Calculated properties

Calculations on AcSeCl in Pnma, no. 62 with r²SCAN+rVV10 yield a nearest neighbours (Ac–Cl) of 3.02 Å and a nearest neighbours (Ac–Se) of 3.18 Å. Calculations on YNiRuP2 in I-4m2 with DFT-r2SCAN yield a nearest neighbours (P–P) of 2.32 Å, a nearest neighbours (Ni–P) of 2.33 Å, a nearest neighbours (Ru–P) of 2.33 Å and a nearest neighbours (Y–P) of 2.99 Å. Calculations on MoCuFr2Cl6 in Fm-3m, no. 225 with r²SCAN+U+rVV10 yield a nearest neighbours (Mo–Cl) of 2.51 Å, a nearest neighbours (Cu–Cl) of 2.56 Å and a nearest neighbours (Fr–Cl) of 3.58 Å. Calculations on V12Sn3Si in Pmmm with DFT-r2SCAN yield a nearest neighbours (V–V) of 2.26 Å, a nearest neighbours (V–Si) of 2.58 Å and a nearest neighbours (V–Sn) of 2.74 Å.